Calculated properties

Within r²SCAN, a Sb dopant on a Si site (next to 2 Mo, 6 Si, 3 Ti and 1 W) in orthorhombic Ti2WMoSi4 in Pmm2 (12.5% Sb doping) is found to have a lattice constant a of 3.169 Å, a lattice constant b of 7.685 Å, a lattice constant c of 5.023 Å, a mean distance from the doped site to its 12 nearest neighbours of 2.891 Å and a change in volume per atom of 4.476 %. A two-dimensional crystal of hexagonal GeC in P-6m2 (1 ML) was studied in HSE06@PBE, where its ionization energy equals 5.25 eV. A neutral Mo-site vacancy (site 3 of 3) in orthorhombic Mo3ReTe8 in Pmm2 (supercell of 24 atoms) was studied in r2SCAN+rVV10, where its density of states within about 0.4 eV of the Fermi level equals 0.437 states/eV per atom. The (100) surface of monoclinic Pb6S5Se in C2/m (19.2 Å thick) was studied in GGA-PBE, where its ionization energy equals 4.35 eV. Within rev-vdW-DF2, monoclinic Ge4S2TeSe in Cm is found to have a hole mass (harmonic mean over directions) of 0.936 m_e and an energy of mixing from Ge2SSe and Ge2STe in the Pmc21 structure of 7.545 meV/atom. The (100) surface of tetragonal SnBi in I-4m2 (18.6 Å thick) was studied in DFT-LDA, where its surface energy equals 0.42 J/m². monoclinic HfPt2Se2S3Te in Cm was studied in r2SCAN+rVV10 (remark: doubtful: it includes the strain energy of another functional's geometry), where its formation energy equals -0.77 eV per atom. The (11-20) surface of 2H-CuInO2 (8.4 Å thick) was studied in HSEsol, where its electron affinity equals 4.11 eV. Within r2SCAN+rVV10, the (100) surface of orthorhombic Hf2PbSi in Pmn2_1 (7.9 Å thick) (remark: doubtful: it includes the strain energy of another functional's geometry) is found to have a surface energy of 1.53 J/m². Within SevenNet-l3i5 (machine-learned potential), the (0001) surface of trigonal Ni9Al2Ge in P-3m1 (18.3 Å thick) is found to have a surface energy of 1.90 J/m². Within r2SCAN+D3(BJ), a two-dimensional crystal of monoclinic In4TeSeS2 in Pm (1 ML) (remark: doubtful) is found to have an electron affinity of 4.42 eV. Within GGA-PBE, the (10-10) surface of trigonal Hf2TiC3 in P-3m1 (8.4 Å thick) is found to have a mean distance to the nearest neighbour of 2.136 Å, a distance between the film's outermost nuclei of 7.109 Å and a shortest distance between two atoms of 2.037 Å. The (100) surface of orthorhombic ordered PtGe0.5Si0.5 in Pmn2_1 (5.5 Å thick) was studied in GGA-PBE (remark: doubtful: it includes the strain energy of another functional's geometry), where its surface energy equals 1.35 J/m². Within GGA-PBE, the (10-10) surface of hcp Hf (13.7 Å thick) (remark: doubtful: it includes the strain energy of another functional's geometry) is found to have a surface energy of 1.88 J/m². perovskite SrTaNO2 in I4/mcm was studied in GGA-PBE, where its volume equals 13.2 Å³ per atom. A neutral Al interstitial in GaAl7N6P2 in P1 (32-atom cell) was studied in GGA-PBE, where its computed widest gap near the Fermi level equals 0.328 eV and its computed gap between filled and empty levels equals 0.000 eV. Within revPBE, a sheet of In2SSe (remark: doubtful) is found to have an electron affinity of 4.75 eV. Within r2SCAN+rVV10, TaPbSe2 in P-6m2 is found to have a density of states within about 0.2 eV of the Fermi level of 0.386 states/eV per atom and a mean Fermi velocity of 5.505 10⁵ m/s. tetragonal Zn2SO in P4/mmm was studied in MACE-MPA-0 (machine-learned potential), where its formation energy equals -0.78 eV per atom. A neutral N-on-C antisite defect in orthorhombic Ti3CN2 in Immm (30-atom supercell, referenced to the pure elements) was studied in WC (remark: doubtful: it includes the strain energy of another functional's geometry), where its formation energy equals -2.35 eV. A two-dimensional crystal of monoclinic Sb2SeTe2 in Pm (1 ML) was studied in DFT-LDA (remark: doubtful), where its ionization energy equals 5.38 eV. In experiments on undoped SiC (6H, P63mc), the band gap is 3.03 eV (300 K). A neutral C-site vacancy (site 2 of 3) in 6H-SiC in P6_3mc (supercell of 48 atoms) was studied in GFN1-xTB (tight binding) (remark: doubtful), where its computed widest gap near the Fermi level equals 0.347 eV. Within GGA-PBEsol, rhombohedral ordered TlCl0.5Br0.5 in R-3m is found to have a lowest optical phonon at the zone centre (negative if imaginary) of 34.03 cm⁻¹. A sheet of SnSO4 in Pnma (2 layers) was studied in rev-vdW-DF2, where its cleavage energy equals 0.78 J/m². Within GGA-PBEsol, the (11-20) surface of trigonal ScInAlN3 in P3m1 (7.8 Å thick) is found to have a surface energy of 2.30 J/m². triclinic Gd4LuSc3O12 in P-1 was studied in GGA-PBE (remark: doubtful), where its electron effective mass equals 4.94 electron masses. Within r2SCAN+rVV10, 3R-NbS2 is found to have a density of states within about 0.2 eV of the Fermi level of 0.910 states/eV per atom and a mean Fermi velocity of 2.238 10⁵ m/s. Within GGA-PBE, a neutral Cl-on-P antisite in Zr2Ge2PCl in P4mm (24-atom cell) is found to have a mean outward shift of the defect site's first shell of neighbours of 0.106 Å and a largest shift of a host atom of 0.106 Å. A Ge dopant on a Si site (next to 4 Si) in trigonal ordered Si0.5Sn0.5 in P3m1 (1/12 substitution) was studied in r2SCAN+rVV10 (remark: doubtful: it includes the strain energy of another functional's geometry), where its substitution energy equals -0.16 eV. orthorhombic ordered Hf0.5Zr0.5O2 in Pban was studied in GGA-PBE (remark: doubtful), where its mean distance from Zr to its 4 nearest neighbours equals 2.087 Å. The (100) surface of PbSnS2 in C2/m (8.2 Å film) was studied in GGA-PBEsol, where its computed smallest direct gap equals 1.042 eV. Within r²SCAN, a two-dimensional crystal of rhombohedral GeCrTe3 in R-3 (1 ML) is found to have an ionization energy of 5.02 eV.